Calculated properties

Rb3CeF7 (space group Cm) by r²SCAN shifted to the HSE06 gap -> direct absorption edge (α = 1 μm⁻¹) 5.18 eV, calculated E_onset − Eg 0.00 eV, direct absorption edge (α = 10 μm⁻¹) 5.33 eV, α_direct at λ = 589 nm 0.00 per μm, theoretical maximum power conversion efficiency of a 0.5 μm thick solar cell from direct absorption 0.0 %
La3IrAs (space group Cmcm) by r²SCAN+rVV10 -> bulk modulus −V(∂P/∂V) 46.6 GPa